Compound; Space group; Functional; Result
YMg2Ag3; P4/mmm; r²SCAN; "number of electrons in occupied 4d states per Y atom 2.3; EF-referenced center of mass of the occupied Y 4d partial DOS -1.87 eV; number of electrons in occupied 4d states per Ag atom 9.8; EF-referenced center of mass of the occupied Ag 4d partial DOS -5.25 eV"
monoclinic Tl2F3; C2/m; r2SCAN with spin–orbit coupling; "VB spin splitting 0.00 meV; spin-splitting coefficient αVB 0.00 eV Å; conduction-electron spin splitting 0.00 meV; conduction-band spin-splitting coefficient α 0.00 eV Å"
tetragonal Al8Cu4Zr; I4/mmm; r²SCAN; "reflectivity for light of wavelength 450 nm 59 %; reflectivity for light of wavelength 550 nm 62 %; reflectivity for light of wavelength 633 nm 61 %; reflectivity for light of wavelength 650 nm 61 %"
orthorhombic ThCa2H8; Immm; r2SCAN shifted to the HSE06 gap; "long-wavelength refractive index 2.30; ε∞ 5.29; index of refraction n for 589 nm light 2.44; static electronic birefringence 0.105; birefringence at 589 nm 0.145; energy at which direct absorption first reaches 1 per micrometre 3.30 eV"
trigonal MoPuPaO6; P-31c; r2SCAN+U; "magnitude of the spin contribution to the plutonium magnetic moment in the presence of SOC 3.57 μB; magnitude of the spin contribution to the molybdenum magnetic moment in the presence of SOC 1.66 μB; net spin magnetic moment including spin–orbit interaction 6.83 μB per formula unit"
triclinic TaY3O7; P-1; r²SCAN; "G 88.0 GPa; Young's modulus E 224 GPa; Poisson's ratio (μ) 0.27; ρ 6.37 g/cc; bulk modulus −V(∂P/∂V) 163 GPa; universal anisotropic index 0.22"
orthorhombic Cu3PtPd2; Cmmm; r²SCAN; "lightness in the CIE L*a*b* color space 81; a* 2; CIELAB yellow-blue coordinate b* 3; chroma in the CIE L*a*b* colour space 4"
monoclinic Zn2Ag5Sr4; P2/m; r²SCAN; "lightness in the CIE L*a*b* color space 86; a* -2; CIELAB yellow-blue coordinate b* 5; chroma in the CIE L*a*b* colour space 5"